formula  space group  case  theory  result
BaSi6N8  #44  -  DFT (r2SCAN)  electronic band gap at 300 K from the r2SCAN meta-GGA 3.20 eV
CrVO4-type TiPO4  -  -  r²SCAN+U  u_rms(O) along a at 298 K 0.078 Å; rms displacement u_rms of O along [010] at T = 298 K 0.079 Å; rms thermal displacement of O atoms parallel to c at 298 K 0.081 Å
HoHO  #216  valence-band holes  r²SCAN + spin-orbit coupling  Seebeck coefficient S at T = 900 K and doping concentration 1e+18 cm⁻³ 883 μV K⁻¹; Seebeck coefficient S at T = 900 K and doping concentration 1e+19 cm⁻³ 685 μV K⁻¹; Seebeck coefficient S at T = 900 K and doping concentration 1e+20 cm⁻³ 486 μV K⁻¹; Seebeck coefficient S at T = 900 K and doping concentration 1e+21 cm⁻³ 288 μV K⁻¹
BaNiF5  #19  at a temperature of 600 K  r²SCAN+U  κ_lat (a axis) 0.88 W m⁻¹ K⁻¹; κ_lat (b axis) 0.95 W m⁻¹ K⁻¹; lattice thermal conductivity κl in the c direction 1.1 W m⁻¹ K⁻¹
CrGeWO6  #102  at a temperature of 600 K  r²SCAN+U  cubic-to-harmonic force ratio in percent at classical thermal displacements 18; % of heat-carrying phonon scattering from 4ph processes 5; coherences' conductivity κC as a percentage of total lattice thermal conductivity 6
Ag2ZnSiO4  #82  -  DFT (r2SCAN)  C11 146 GPa; C12 123 GPa; C13 106 GPa; C33 124 GPa; C44 9.7 GPa; C66 29.7 GPa
MnPS3  C2/m  -  r²SCAN+rVV10  percent change in lattice parameter a per 1% change in volume 0.16; percent change in lattice parameter b per 1% change in volume 0.15; percentage change in lattice constant c for a volume change of 1% 0.64
Mg2NbVO6  R3  -  hybrid DFT (HSE06)  ε_inf 4.40; optical refractive index 2.10; birefringence 0.021; optical reflectivity at photon energies below Eg 0.126; clamped-ion polarisability 13.4 Å³ per formula unit
CuAlCr4Se8  #216  at a temperature of 600 K  DFT (r2SCAN)  phonon thermal conductivity (κph) 4.6 W m⁻¹ K⁻¹; isotope-pure lattice thermal conductivity (LTC) 4.7 W m⁻¹ K⁻¹; lattice thermal conductivity including grain-boundary scattering (100 nm grains) 2.7 W m⁻¹ K⁻¹; thermal diffusivity due to phonons 2.3 mm²/s; CV 1.97 MJ/(m³ K); specific-heat-weighted anharmonic phonon linewidth in percent of frequency 2.0
MnTiO4  #14  at a temperature of 600 K  r²SCAN+U  phonon frequency below which 50% of the heat is carried 117 cm-1; phonon frequency below which 90% of the heat is carried 307 cm-1
Cs2V2O6·H2O  #57  -  DFT (r2SCAN)  1D u_rms(Cs) at 298 K 0.173 Å; 1D u_rms(V) at 298 K 0.138 Å; 1D u_rms(O) at 298 K 0.182 Å; 1D u_rms(H) at 298 K 0.216 Å
defect chalcopyrite HgAl2Te4  -  -  r²SCAN+rVV10  1D u_rms(Hg) at 298 K 0.150 Å; 1D u_rms(Al) at 298 K 0.117 Å; 1D u_rms(Te) at 298 K 0.117 Å